Simulation summary

Tm3Lu5O12 [R-3], temperature: 300 by Boltzmann equation in r2SCAN -> r2SCAN direction-averaged lattice thermal conductivity κ_L at 300 K 13.3 W/mK, lattice thermal conductivity along the least conductive direction at 300 K (BTE, r2SCAN) 13.07 W/mK, max-to-min anisotropy ratio of the phonon thermal conductivity at 300 K from r²SCAN BTE calculations 1.05, mean relative phonon linewidth at 300 K (BTE, r2SCAN) 1.27 %, proportion of κ_L due to wave-like phonon tunnelling at 300 K (Boltzmann equation, r2SCAN) 5.88 %
Sc₂Te₃ [Fddd], temperature: 300 by derived from AMSET without the carriers' screening of phonons (r2SCAN's bands fitted to HSE06's, with spin-orbit coupling), and from the phonons' Boltzmann equation (r2SCAN) -> peak p-type ZT at 600 K with the lattice thermal conductivity scaled from 300 K 0.3
Be₆As₂Se₃ [I-4m2] by r2SCAN+rVV10 -> shear modulus μ 61 GPa, E 148 GPa
CuPt-ordered InGaP2 [R3m] by r²SCAN -> calculated VBM–CBM gap 1.09 eV [expt.: band gap 1.85 eV (CuPt-ordered, 298 K, ordered alloy, smallest gap observed)]
DyNbB₄ (0001) [P6/mmm] by GGA-PBEsol -> surface energy γ 2.94 J/m^2
MgCr2O4 [Cmcm] by r2SCAN+U -> magnetic moment 0.00 μB/atom
Li₃Nb₃MoRu₄Ge₄ [R3m], temperature: 300 by r²SCAN -> four-phonon scattering fraction for heat-carrying modes at 300 K from the Boltzmann transport equation with r2SCAN 4.1 %, thermal-conductivity-weighted median phonon mean free path at 300 K from r2SCAN BTE calculations 56.9 nm, relative increase in r²SCAN κ_lat at T = 300 K on removing phonon-isotope scattering 9.6 %
MgCd2Sb2 [P-3m1] by r²SCAN -> mean atomic volume 26.8 A^3/atom
Li₅Ni₄AlTi₂O₁₂ [C2] by r²SCAN -> maximum local magnetic moment 1.62 Bohr magnetons, μ_0M_s 0.23 T, FM stabilisation energy against the most favourable competing order -3 meV per magnetic atom
Sr17LaCoTi6Ge2O36 [I4mm] by r²SCAN -> ε_elec from r2SCAN 4.58
Ti₂WZn [Fm-3m] by r²SCAN -> formation energy -0.08 eV/atom
Cu₂MgPtO₄ [Cmmm] by r2SCAN+U -> magnetic moment 0.00 μB/atom